{"compound": "TaN", "space_group": "P6̄2m, No. 189", "system": "at 2 GPa", "method": "HSE06 hybrid DFT", "density of states within about 0.2 eV of the Fermi level [states/eV per atom]": 0.066}